First-principles data

Q: What does r2SCAN meta-GGA give for cubic Pt2TaMg [Fm-3m, #225]?
A: The mean atomic volume is 16.3 A^3/atom.

Task: estimate the PET-OMat-S (machine-learned potential) result for orthorhombic AlMn3Ta2 [Cmmm, #65].
Answer: mean atomic volume 13.8 A^3/atom

Q: What does MACE-MPA-0 (machine-learned potential) give for Pd7AgCuSn3 [Imm2]?
A: The mean atomic volume is 16.5 A^3/atom.

Q: What does DFT (PBEsol) give for orthorhombic MoTiTa2Si4 [Pmm2, #25]?
A: The mean atomic volume is 15.1 A^3/atom.